Computed values

| Compound | System | Functional | Remark | Result |
|---|---|---|---|---|
| α-AlF3(01-12) at its fivefold site | ligand transfer F* + AlCl(CH3)2 → Cl* + AlF(CH3)2, which hands Cl to a top Al atom (originally bonded to 5 F), 1.92 nm² cell | ωB97M-V//r2SCAN+rVV10 | not checked against measurements | adsorption energy before reaction (negative if bound) -2.17 eV |
| F-Ge(100) surface (2×1, 1 F on each dimer atom) | etch step (*Ge)2(*GeF)GeF + NH3(g) → (*Ge)2(*GeF)Ge(NH2) + HF(g) (NH3 replacing F), 1.28 nm² cell | rev-vdW-DF2//r2SCAN+rVV10 | not checked against measurements | adsorption energy before reaction (negative if bound) -0.94 eV; reaction energy (from the separated reactants to the separated products) 0.20 eV; reaction energy (from the separated reactants to the separated products, at the best site found) 0.13 eV; reaction energy (from the separated reactants to the adsorbed products, before desorption) -0.44 eV; desorption energy of the gaseous product 0.64 eV |
| dimerized Si0.5Ge0.5(100)-(2×1) with all dimer atoms singly capped by hydrogen | etch step (*Ge)2(*SiH)Ge• + COF2(g) → (*Ge)2(*SiH)GeF + COF(g) (the dangling bond taking F from COF2), 1.22 nm² cell | HSE06-D3(BJ)//r2SCAN+rVV10 with a ωB97M-V cluster correction | not checked against measurements; one random arrangement of the alloy | adsorption energy before reaction (negative if bound) -0.20 eV; reaction energy (from the separated reactants to the separated products) 0.51 eV; reaction energy (from the separated reactants to the adsorbed products, before desorption) 0.24 eV; desorption energy of the gaseous product 0.27 eV |
| α-cristobalite SiO2(101) with a single-silanol density of 4.9 nm⁻² | reaction O-Si(SiCl3)Cl2* + iPrOH → O-Si(SiCl3)Cl(OiPr)* + HCl (co-reactant's ligand exchange; following O-H* + Si2Cl6 → O-Si(SiCl3)Cl2* + HCl; the grafted Si is bonded to one O of the surface; SiCl3 = trichlorosilyl), 1.63 nm² cell | RPBE//r2SCAN+rVV10 | not checked against measurements | adsorption energy before reaction (negative if bound) -0.06 eV; reaction energy (from the separated reactants to the separated products) 0.00 eV; reaction energy (from the separated reactants to the adsorbed products, before desorption) -0.17 eV; desorption energy of the gaseous product 0.17 eV |